## Rb7Au5O2 in Immm
r2SCAN results
net magnetization: 0.00 μ_B/atom

## Nb2BN in R-3m
r2SCAN results
net magnetization: 0.00 μ_B/atom